Calculated properties

formula & symmetry & case & functional & remark & result \\
\hline
Re2C & P63/mmc & no grain boundaries, completely diffuse surface scattering, orientation average & PBEsol + a Boltzmann size-effect model & not checked against measurements; its bulk resistivity comes from a calculation that missed its lab check & ρ(295 K) of a square wire, w = h = 5 nm 34.0 uOhm cm; ρ(295 K) of a square wire, w = h = 10 nm 21.0 uOhm cm; ρ(295 K) of a square wire, w = h = 20 nm 14.4 uOhm cm; ρ(295 K) of a square wire, w = h = 50 nm 10.5 uOhm cm \\
amorphous InGaZnO_x (In/Ga/Zn molar ratio 4/2/3) & - & In atom (neighbours O at 2.13, 2.20, 2.21, 2.26, 2.26 and 2.33 Å; nearest metal Zn at 3.10 Å; 4.94 Å from the defect) at an O vacancy (charge +1; the missing O was bonded to 3 In and 1 Zn; nearest metals Zn at 2.0 Å, In at 2.1 Å, In at 2.5 Å, In at 3.0 Å and Zn at 3.6 Å) & LAK on r2SCAN geometries & a learned potential made the glass; it may ionize in a larger cell; this form is never the stable one in HSE06 & s-channel spin population in the atom's projector augmented-wave sphere 0.006 electrons; atomic p spin population (PAW sphere) 0.003 electrons; d-orbital spin population in the atom's PAW sphere 0.001 electrons \\
aqueous [Ru(NO3)(OH)(H2O)4]⁺ & - & octahedral, doublet, ligand bound by 1 O; ligand, in any protonation state: nitrate & B3LYP-D4/C-PCM with no outer waters & a structure keeps a stray imaginary mode & largest harmonic wavenumber 3785 cm^-1 \\
AlN(10-10) (clean surface) & - & O atom (bonded to C, and to Al of the surface; one of 2 alike) of intact adsorbed CO2, at a coverage of 1.08/nm² & HSE06 ΔSCF on r2SCAN+rVV10 geometries & its lab check passed, but had no case like this & O 1s core ionization energy (relative to the vacuum level of the surface with no adsorbate, calibrated using one experimental peak) 537.09 eV \\
Si DB (Si2O≡Si•) near the Si(001)/nitrided SiO2/HfO2 interface & - & depth 0.4 Å in the Si, lower (001) face against SiO2, interface 4 & TASK & one site in one model; shallow levels aren't counted & charge state of lowest formation energy with EF at the silicon valence band edge 0.00 e; stable charge state with the Fermi level at the conduction band minimum of Si -1 e \\
TiCp adsorbed on Al-terminated γ-TiAl(110) & - & - & RPBE//rev-vdW-DF2 & the same calculation in rev-vdW-DF2 missed its lab check & ΔEf (vs. Ti(s), CH4(g), H2(g)) 4.85 eV \\
amorphous InGaZnO_x (In/Ga/Zn molar ratio 1/1/2) & - & O atom (bonded to 1 Ga and 2 Zn; 2.64 Å from the defect) at an O vacancy holding one H (charge -1; as H on metal; the missing O was bonded to 2 In and 2 Zn; nearest metals In at 1.7 Å, Zn at 1.9 Å, Zn at 2.0 Å, Zn at 2.6 Å and Zn at 3.3 Å) & r²SCAN & such values missed their lab check; a learned potential made the glass; it may ionize in a larger cell; metals trap two of the electrons, and in HSE06 such forms are almost never as stable as charge +1; includes a lasting rearrangement of the glass & nuclear quadrupole coupling constant C_Q of ¹⁷O -4.42 MHz; quadrupolar asymmetry parameter ηQ 0.55 \\
4H-SiC & - & Ga_C, 4H, C(h) site, charge state +2, 3 unpaired electrons, free-carrier scattering neglected, directionally averaged & HSE06 (partly with r2SCAN force constants) + T-matrix and Boltzmann transport & the same calculation in r2SCAN missed its lab check on dopants that give free carriers; the defect's scattering is probably a little low; leaves out scattering by the defect's spin or reorientation; from a small supercell, whose images affect the defect strongly & κ_lat(300 K) at a defect concentration of 1×10¹⁷ cm⁻³ 466 W/m-K; phonon heat conductivity for 1 × 10¹⁸ defects per cubic centimetre at 300 K 434 W/m-K; kL (300 K, defect conc. 1e19 cm⁻³) 338 W/m-K; kph (300 K, defect conc. 1e20 cm⁻³) 172 W/m-K \\
amorphous In-Ga-Zn oxide (In:Ga:Zn = 1:1:4) & - & O atom (of a hydroxyl; neighbours Zn at 1.96 Å (which has 4 O), Zn at 1.99 Å (5 O), In at 2.21 Å (4 O); H at 0.979 Å; 0.98 Å from the defect) at interstitial H (charge -1; as a hydroxyl; nearest metals Zn at 2.4 Å, Zn at 2.6 Å, Zn at 2.6 Å, Ga at 2.7 Å and In at 2.7 Å) & HSE06 ΔSCF on r2SCAN geometries & a learned potential made the glass; the structure isn't a minimum in HSE06; it may ionize in a larger cell; metals trap two of the electrons, and in HSE06 such forms are almost never as stable as charge +1; without the cell's charged background, about 0.2 eV higher per unit of positive charge & O 1s core-level binding energy shift relative to the O average in the defect-free film 0.31 eV \\
amorphous InGaZnO_x (In/Ga/Zn molar ratio 5/1/6) & - & Zn atom (bonded to 4 O; 3.19 Å from the defect) at interstitial H (charge -1; as a hydroxyl; nearest metals Zn at 2.5 Å, In at 2.6 Å, In at 2.6 Å, Ga at 2.7 Å and Zn at 2.9 Å) & r²SCAN & not checked against measurements; a learned potential made the glass; it may ionize in a larger cell; metals trap two of the electrons, and in HSE06 such forms are almost never as stable as charge +1; without the cell's charged background, about 0.2 eV higher per unit of positive charge; with the core hole its sign may differ & Zn 1s binding energy shift without final-state effects, relative to the Zn average in the defect-free film 0.47 eV; Zn 1s binding energy shift without final-state effects, relative to the same atom in the absence of the defect 0.23 eV \\
MoSi2-type PdTi2 & I4/mmm & r2SCAN-relaxed structure & HSE06 & - & ballistic conductance per unit area across the (001) plane 0.540 ×10¹⁵ S/m²; ballistic conductance per unit area across the (100) plane 0.743 ×10¹⁵ S/m²; ballistic conductance per unit area across the (110) plane 0.731 ×10¹⁵ S/m²; ballistic conductance per unit area across the (101) plane 0.723 ×10¹⁵ S/m²; ballistic conductance per unit area across the (111) plane 0.725 ×10¹⁵ S/m² \\
RhTi2 & I4/mmm & - & RPBE & not checked against measurements & resistivity–mean free path product for transport along a, constant-λ approximation 13.2 ×10⁻¹⁶ Ω m²; ρ₀λ product along c (constant mean free path approximation) 21.8 ×10⁻¹⁶ Ω m²; product of bulk resistivity and electron mean free path, averaged over current directions, with constant mean free path 15.2 ×10⁻¹⁶ Ω m² \\